First-principles data

Compound & Symmetry & Case & Functional & net magnetic moment μ [Bohr magnetons per atom] \\
\hline
AmBi & R-3m & - & DFT (PBEsol) & 0.0 \\
Cu$_{3}$Ni$_{2}$Co$_{2}$ & Imm2 & at 8 GPa & r2SCAN meta-GGA & 0.7 \\
Al$_{2}$PtCo$_{3}$Ir$_{2}$ & Pmmm & -1% biaxial strain in the (001) plane & r2SCAN meta-GGA & 0.8 \\
FeRuO$_{3}$ & R3c & - & DFT (PBEsol) & 0.7 \\
Fe3PtSi4 & R3 & - & LAK & 0.3 \\
WVS2Se2 & P-6m2 & - & DFT-LDA & 0.1 \\
Ni$_{2}$Ru$_{2}$CoRh & Cm & at 16 GPa & MS-PBEl & 0.4 \\
GdPdGe & P-62m & - & LDA+U & 2.4 \\
Cu$_{2}$PdCo$_{2}$ & C2/m & spins 120° spiral & DFT-LDA & 0.0 \\
In$_{3}$Au$_{3}$Ni$_{3}$Co & P3m1 & - & TASK & 0.2 \\
Al$_{4}$Co$_{3}$ & I4/mmm & +1.5% biaxial strain in the (001) plane & rVV10 & 0.4 \\
Cu$_{7}$Ti & Fm$\bar{3}$m & - & r2SCAN-L & 0.1 \\
VMnInF$_{6}$ & P312 & - & DFT-LDA & 0.8 \\
HoSCl & Pmmn & - & DFT (PBEsol) & 1.3 \\
Nb2CoIrNi8 & P-4m2 & -1.6% uniaxial strain along [100] & DFT (PBEsol) & 0.2 \\
Mn$_{3}$Se$_{4}$ & Fd$\bar{3}$m & on the lattice of Ni3Se4 & DFT (PBEsol) & 1.1 \\
GaNiMgO$_{4}$ & Imma & +0.5% biaxial strain in the (100) plane & DFT (PBEsol) & 0.1 \\
Ga$_{6}$Co$_{5}$Mn & Cmmm & on the lattice of MnCo5Al6 & r2SCAN meta-GGA & 0.5 \\
MnPdIrFe & I$\bar{4}$m2 & - & DFT (PBEsol) & 0.0 \\
CrTi$_{4}$N$_{4}$ & I4/m & +3.6% biaxial strain in the (001) plane, other dimensions held & r2SCAN meta-GGA & 0.3 \\
Ni2In-type MnFeGe & P63/mmc & +1% uniaxial strain along [1-100] & r2SCAN meta-GGA & 1.8 \\
TiCrN$_{2}$ & Cm & - & DFT (PBEsol) & 0.0 \\
ZrMnGaC & P-6m2 & on the lattice of TiMnGaC & TM & 0.3 \\
ZnMnSr$_{2}$O$_{2}$SeS & P3m1 & - & Hartree-Fock & 0.6 \\